First-principles data

Compound	Space group	Case	Theory	Result
orthorhombic Zr$_{2}$BP	Cmcm, orthorhombic	-	DFT-r2SCAN	mass density 5.636 g cm⁻³; avg. NN distance r$_{NN}$ 2.380 Å; unit-cell edge length a 3.720 Å; lattice constant b 20.70 Å; unit cell dimension c 3.432 Å; mean bond length between the P site and its 6 nearest neighbours 2.542 Å
BeZnSnGeP₄	Ama2, no. 40	-	DFT-HSE06	mass density 4.054 g cm⁻³; avg. NN distance r$_{NN}$ 2.292 Å; unit-cell edge length a 7.639 Å; lattice constant b 7.651 Å; unit cell dimension c 10.92 Å
rhombohedral CdGeCl$_{6}$	R-3, rhombohedral	-	DFT-HSE06	mass density 3.479 g cm⁻³; avg. NN distance r$_{NN}$ 2.351 Å; unit-cell edge length a 6.239 Å; unit cell dimension c 16.90 Å; mean bond length between the Ge site and its 6 nearest neighbours 2.305 Å
RuNi2Si2	I4/mmm	-	DFT-r2SCAN	mass density 7.496 g cm⁻³; avg. NN distance r$_{NN}$ 2.329 Å; unit-cell edge length a 3.454 Å; unit cell dimension c 10.20 Å; mean bond length between the Ru site and its 8 nearest neighbours 2.689 Å
tetragonal LuPtSi	I4$_{1}$md, tetragonal	-	DFT-PBEsol	mass density 11.67 g cm⁻³; avg. NN distance r$_{NN}$ 2.571 Å; unit-cell edge length a 3.984 Å; unit cell dimension c 14.28 Å; mean bond length between the Lu site and its 12 nearest neighbours 3.073 Å
monoclinic LiLaAu$_{2}$Zn$_{2}$	C2/m, monoclinic	-	DFT-r2SCAN	mass density 9.371 g cm⁻³; avg. NN distance r$_{NN}$ 2.761 Å; unit-cell edge length a 7.809 Å; lattice constant b 4.508 Å; unit cell dimension c 6.751 Å; conventional-cell β 90.01 deg
orthorhombic C$_{2}$N$_{2}$O	Cmce, orthorhombic	-	HSE06+D3	mass density 1.260 g cm⁻³; avg. NN distance r$_{NN}$ 1.182 Å; unit-cell edge length a 8.187 Å; lattice constant b 6.905 Å; mean bond length between the O site and its 2 nearest neighbours 1.305 Å
rhombohedral Mn$_{2}$Co$_{4}$AlSn	R-3m, rhombohedral	-	DFT-r2SCAN	mass density 8.301 g cm⁻³; avg. NN distance r$_{NN}$ 2.443 Å; unit-cell edge length a 4.105 Å; unit cell dimension c 20.20 Å; mean bond length between the Sn site and its 8 nearest neighbours 2.549 Å
hexagonal Zr$_{5}$Bi$_{4}$	P6$_{3}$/mcm, hexagonal	-	DFT-r2SCAN	mass density 9.963 g cm⁻³; avg. NN distance r$_{NN}$ 2.994 Å; unit-cell edge length a 9.040 Å; unit cell dimension c 6.085 Å; average Bi-site bond length (first coordination sphere) 3.118 Å
cubic BaNbO$_{3}$	-	+2% (110) biaxial strain	DFT-r2SCAN	mass density 6.548 g cm⁻³; avg. NN distance r$_{NN}$ 2.221 Å; shortest Nb nearest-neighbour distance 2.054 Å; distance from Nb to its farthest first-shell neighbor 2.091 Å; strain perpendicular to the (110) plane -1.578 %
rhombohedral RuNi$_{3}$Co$_{3}$Al	R3m, rhombohedral	-	DFT-r2SCAN	mass density 8.634 g cm⁻³; avg. NN distance r$_{NN}$ 2.414 Å; unit-cell edge length a 4.037 Å; unit cell dimension c 19.66 Å; mean bond length between the Co site and its 14 nearest neighbours 2.635 Å
tetragonal Sr$_{2}$Y$_{2}$O$_{5}$	P4/mmm, tetragonal	-	DFT-r2SCAN	mass density 4.731 g cm⁻³; avg. NN distance r$_{NN}$ 2.315 Å; unit-cell edge length a 4.319 Å; unit cell dimension c 8.148 Å; mean bond length between the Y site and its 5 nearest neighbours 2.175 Å
monoclinic Cu$_{3}$BiSe$_{4}$	C2/m, monoclinic	-	DFT-PBEsol	mass density 7.519 g cm⁻³; avg. NN distance r$_{NN}$ 2.496 Å; unit-cell edge length a 10.33 Å; lattice constant b 7.604 Å; unit cell dimension c 4.030 Å; conventional-cell β 93.54 deg
monoclinic Na$_{2}$GaI$_{3}$	C2/c, monoclinic	-	DFT-HSE06	mass density 3.907 g cm⁻³; avg. NN distance r$_{NN}$ 3.243 Å; unit-cell edge length a 8.035 Å; lattice constant b 13.90 Å; unit cell dimension c 8.016 Å; conventional-cell β 109.5 deg
CsKNa2Hg4P4	I4mm	-	DFT-r2SCAN	mass density 5.828 g cm⁻³; avg. NN distance r$_{NN}$ 2.930 Å; unit-cell edge length a 6.296 Å; mean bond length between the Hg site and its 4 nearest neighbours 2.764 Å
PdAuSn	R3m	-	DFT-r2SCAN	mass density 11.34 g cm⁻³; avg. NN distance r$_{NN}$ 2.705 Å; unit-cell edge length a 3.966 Å; unit cell dimension c 13.61 Å; mean bond length between the Au site and its 3 nearest neighbours 2.776 Å